Simulation summary

Crystal	Space group	System	Theory	Result
PdAuRe2N4	P-6m2	-	r²SCAN	average volume per atom 11 Å³/atom
Hf16Nb17Ge15	Cm	-	a learned potential, harmonic, on a structure that the potential relaxed and DFT didn't	MLIP-predicted lowest ω_opt(Γ) (< 0 if imaginary) 27 1/cm; ω_max(Γ) (MLIP, no LO-TO splitting) 299 1/cm; minimum phonon frequency over cell-doubling q-points with a machine-learned interatomic potential (negative values denote imaginary frequencies) 30 1/cm; most negative phonon frequency (MLIP, 0 if no imaginary modes) 0 1/cm; phonon ω_max (MLIP) 299 1/cm; mean phonon frequency ⟨ω⟩ (MLIP) 171 1/cm
Ag4CdGe2S7	Cc	-	HSE	calculated direct gap Eg^dir 1.92 eV
Ti2Pd9Sb	P4/mmm	-	r²SCAN	formation energy -0.6 eV atom⁻¹
BaGdO2	R-3m	(01-12)-oriented surface	r²SCAN	γ_surf 0.6 J m-2
Ta3Ru8Sn5	Cmmm	-	r²SCAN	bulk modulus B0 228 GPa
NiSi3P4	I-42m	-	r²SCAN	elastic shear modulus 70 GPa; Young's modulus 176 GPa
KSn2I4Br	I4/mcm	(213)-oriented surface	r²SCAN	γ_surf 0.1 J m-2
Ba3NTe	P6_3/mmc	(21-30)-oriented surface	r²SCAN	electron work function 2.3 eV
HoMo2SbO9	C2/c	-	r²SCAN	elastic shear modulus 31 GPa; Young's modulus 78 GPa
Ac6Zn4O13	Cm	-	r2SCAN+U	average volume per atom 15 Å³/atom
BaAu5	P6/mmm	-	r²SCAN	bulk modulus B0 93 GPa
SrGeN2	I-42d	(102)-oriented surface	r²SCAN	γ_surf 1.4 J m-2
NbRh3Pd2	P-3m1	-	r²SCAN	elastic shear modulus 104 GPa; Young's modulus 273 GPa
V6WSe10S4	R3	-	r2SCAN+rVV10	bulk modulus B0 44 GPa
TiCu5In2	P4/mmm	-	r²SCAN	crystal density 8.52 g cm⁻³; energy relative to competing phases 57 meV atom⁻¹; E_coh 3.66 eV atom⁻¹; D(EF) 0.33 per eV per atom